Task: estimate the r²SCAN, with independent particles result for PdSe (P42/m).
Answer: k (film, λ = 248 nm) 1.91 and film n at 248 nm 1.85

Q: What does r²SCAN with the gap of HSE06, with independent particles give for tetragonal Li<sub>5</sub>Ag<sub>3</sub>Mg<sub>4</sub>Ge<sub>4</sub>Te<sub>16</sub> (P-4)?
A: The k (film, λ = 248 nm) is 1.63 and the film n at 248 nm is 2.76.